Calculated properties

A P substitutional on S (PS) (site 1 of 3) in hexagonal GaMnLa3S7 in P6_3, hexagonal (1 in every 14 substituted) was studied in HSE06 (remark: not the ground state), where its calculated widest gap in the density of states around E_F equals 2.005 eV, its calculated E_gap (HOMO-LUMO) equals 0.000 eV, its cell spin magnetic moment equals 9 μB and its largest atomic spin magnetic moment equals 4.327 μB.

hexagonal LiO(11-20) in P-6m2, hexagonal (film thickness 4.7 Å) was studied in r2SCAN+D4, where its E_vac − E_CBM equals 2.32 eV.